Calculated properties

Crystal, System, Method, Remark, log10 of the thermal desorption rate constant k_des in s⁻¹ at 200 °C, log10 of the thermal desorption rate constant k_des in s⁻¹ at 300 °C, log10 of the thermal desorption rate constant k_des in s⁻¹ at 400 °C
"SiI₃CH₂CHCH₂ on Si-terminated MnP-type RhSi(011), axes b < a < c", -, detailed balance with unit sticking on r²SCAN+rVV10//rev-vdW-DF2, the same calculation in rev-vdW-DF2 missed its lab check on binding energies, 3.0, 6.0, 8.0
adsorbed atomic I on Si-terminated TaSi₂(10-12), -, detailed balance with unit sticking on r²SCAN+rVV10//rev-vdW-DF2, the same calculation in rev-vdW-DF2 missed its lab check on binding energies; the surface itself rearranges, -15.3, -10.1, -6.5
SiH₂Cl₂ adsorbed on the Mo (111) facet, -, detailed balance with unit sticking on RPBE//rev-vdW-DF2, "the same calculation in rev-vdW-DF2 missed its lab check on binding energies; some starts fell apart, so it may be short-lived", 4.4, 6.5, 7.9
SiH3CH3 adsorbed on Si-terminated TiSi(210) (axes b < c < a), -, detailed balance with unit sticking on optB88-vdW//rev-vdW-DF2, the same calculation in rev-vdW-DF2 missed its lab check on binding energies, 5.6, 7.5, 8.8
Ni(tmeda)Cl2 adsorbed on Al/Ni-terminated NiAl(110), tmeda: tetramethylethylenediamine, detailed balance with unit sticking on rev-vdW-DF2, this method missed its lab check on binding energies, 0.1, 2.9, 4.9
cyclic adsorbate cyclo[C(CHCH₃)CHCHCHCH] on a Ru(0001) slab, -, detailed balance with unit sticking on rev-vdW-DF2, this method missed its lab check on binding energies, -20.9, -14.0, -9.1
MoO₂* on Si-terminated t-MoSi₂(112), -, detailed balance with unit sticking on RPBE//rev-vdW-DF2, the same calculation in rev-vdW-DF2 missed its lab check on binding energies, -33.9, -24.8, -18.4
RhI₃ adsorbed on the Rh (111) facet, -, detailed balance with unit sticking on rev-vdW-DF2, this method missed its lab check on binding energies, -51.4, -39.3, -30.8